Computed values

a-InGaZnO4 (low density, 4.75 g/cc), Ga atom (bonded to 4 O; 2.89 Å from the defect) at an O vacancy (charge +2; the missing O was bonded to 1 In, 1 Ga and 1 Zn; nearest metals Zn at 2.0 Å, In at 2.3 Å, Ga at 2.9 Å, Zn at 3.2 Å and Ga at 3.3 Å) | LAK on r2SCAN geometries (remark: such values missed their lab check; a learned potential made the glass) | ⁷¹Ga quadrupole coupling constant (C_Q): 25.3 MHz